With CHGNet 0.3.0 (machine-learned potential), we obtain for WTiO₄ (Cmmm, No. 65) (+2.4% uniaxial deformation along [100]) (remark: doubtful: it relaxed to a cell whose proportions differ from the given one's by over 8%) a ΔE vs. the undeformed cell of 0.981 meV per atom and a uniaxial stress (tension positive) of 2.608 GPa.
Calculations on wurtzite AlN (P63mc) (-0.75% uniaxial strain along [11-20]) with MEAM (force field) yield a ΔE vs. the undeformed cell of 0.356 meV per atom and a uniaxial stress (tension positive) of -1.487 GPa.
With GFN1-xTB (tight binding), we obtain for CuAu-ordered GaAs₀.₅P₀.₅ (biaxially strained by +1% in the (001) plane) a ΔE vs. the undeformed cell of 1.324 meV per atom and a ⟨σ∥⟩ (tension positive) of 0.912 GPa.
Calculations on Cr2TeO6 (P42/mnm) (+1.5% biaxial strain in the (001) plane, other dimensions held) with DFT-PBE (remark: not the ground state; doubtful) yield a ΔE vs. the undeformed cell of 5.592 meV per atom.
Calculations on MnCrGa₂ (Fm3̄m, No. 225) ([110], [001] shear strain component = +1.5%) with MACE-MPA-0 (machine-learned potential) yield a ΔE vs. the undeformed cell of 0.647 meV per atom and a shear stress τ of 0.972 GPa.
With MACE-MPA-0 (machine-learned potential), we obtain for GeSi5 (Pm) (+2.4% shear strain between [010] and [001]) a ΔE vs. the undeformed cell of 1.540 meV per atom and a shear stress τ of 0.987 GPa.
With PET-OMat-S (machine-learned potential), we obtain for ordered Ga₀.₇₅Al₀.₂₅As (R3m, No. 160) (+4.5% uniaxial deformation along [11̄00]) a ΔE vs. the undeformed cell of 14.69 meV per atom and a uniaxial stress (tension positive) of 4.386 GPa.
With CHGNet 0.3.0 (machine-learned potential), we obtain for YScSi₂O₇ (C2, No. 5) (biaxially strained by -2% in the (001) plane) a ΔE vs. the undeformed cell of 5.658 meV per atom and a ⟨σ∥⟩ (tension positive) of -3.670 GPa.
With MACE-MPA-0 (machine-learned potential), we obtain for LaYO₃ (P3̄m1, No. 164) (biaxially strained by +0.5% in the (101̄0) plane) a ΔE vs. the undeformed cell of 0.140 meV per atom and a ⟨σ∥⟩ (tension positive) of 0.309 GPa.
With WC, we obtain for cubic BaTiO3 (Pm-3m) (+2% biaxial strain in the (001) plane) a ΔE vs. the undeformed cell of 10.60 meV per atom and a ⟨σ∥⟩ (tension positive) of 6.439 GPa.
With MACE-MPA-0 (machine-learned potential), we obtain for PdPb₄ (Ccce, No. 68) (-0.5% uniaxial deformation along [010]) a ΔE vs. the undeformed cell of 0.076 meV per atom and a uniaxial stress (tension positive) of -0.168 GPa.
With MACE-MPA-0 (machine-learned potential), we obtain for MnFePtNi (Pmmm) (-3% uniaxial strain along [001]) a ΔE vs. the undeformed cell of 5.722 meV per atom and a uniaxial stress (tension positive) of -4.893 GPa.
With PET-OMAD-S+D3(BJ) (machine-learned potential), we obtain for Li3VO4 (Pnma) (+1.5% uniaxial strain along [001]) a ΔE vs. the undeformed cell of 0.395 meV per atom and a uniaxial stress (tension positive) of 0.783 GPa.
With SevenNet-0+D3(BJ) (machine-learned potential), we obtain for ordered MoS₀.₅Se₁.₅ (P3m1, No. 156) (biaxially strained by -0.75% in the (0001) plane) a ΔE vs. the undeformed cell of 1.556 meV per atom and a ⟨σ∥⟩ (tension positive) of -1.718 GPa.
Calculations on Pt₂Ni₂SiGe₃ (Pm, No. 6) (biaxially strained by +1.5% in the (001) plane) with PET-OMat-S (machine-learned potential) yield a ΔE vs. the undeformed cell of 3.974 meV per atom and a ⟨σ∥⟩ (tension positive) of 2.781 GPa.
Calculations on perovskite BaZrS₃ (Pnma, No. 62) (+3% (010) biaxial strain, out-of-plane dimension fixed) with CHGNet 0.3.0+D3(BJ) (machine-learned potential) yield a ΔE vs. the undeformed cell of 17.75 meV per atom and a ⟨σ∥⟩ (tension positive) of 3.604 GPa.